DFT results

1. C$_4$H$_5$O$_3$F$_3$ [C2]: r2SCAN+rVV10 shifted to the HSE06 gap principal refractive index at 589 nm (axis close to the bc-plane normal) 1.43, refractive index along the b axis at 589 nm 1.51, refractive index at 9° from [001] at a wavelength of 589 nm 1.56
2. ZnCu$_2$Y$_6$ [Immm]: r2SCAN atomic volume 25.7 Å³/atom
3. SnPtMnO$_6$ [P4$_2$nm], 119Sn Mössbauer effect: r2SCAN isomer shift (IS) at the Sn site relative to CaSnO$_3$ or SnO$_2$ 0.15 mm/s, Sn quadrupole splitting 0.57 mm/s, tin electric field gradient (V$_{zz}$) -6.16 ×10²¹ V/m², quadrupole asymmetry parameter for tin 0.86
4. NbMnCo4 [F-43m]: r2SCAN minimum Co–Co interatomic distance 2.35 Å, first-neighbor distance r(Mn–Co) 2.77 Å, first-neighbor distance r(Nb–Co) 2.77 Å
5. Zr3Pd4Sb4 [I-42m]: r2SCAN splitting of the top two valence bands 0.00 eV
6. cubic silver oxide [Pn$\bar{3}$m]: HSE06 calculated smallest direct band-gap energy E$_g$,dir 1.14 eV, calculated band-gap energy (incl. SOC) 0.99 eV, calculated lowest direct energy gap with spin–orbit effects 0.99 eV; vs measured: band gap 1.2 eV (300 K), band gap 1.4 eV
7. Cs$_7$SbH$_2$Br$_2$ [Imm2]: r2SCAN+rVV10 shifted to the HSE06 gap calculated onset energy in excess of the band gap E$_g$ 0.30 eV, direct absorption onset at α = 10 μm⁻¹ 2.05 eV, direct contribution to the absorption coefficient at 589 nm 22 per μm, ideal solar cell efficiency for a 0.5 μm thick absorber with direct absorption only 22.7 %
8. CuIr$_4$Y$_5$ [P4/mmm]: r2SCAN absorption cross section per unit volume of a small sphere in water from 400 to 700 nm 25 μm²/μm³, absorption cross section per unit volume of a small sphere in water from 700 to 1350 nm 4.2 μm²/μm³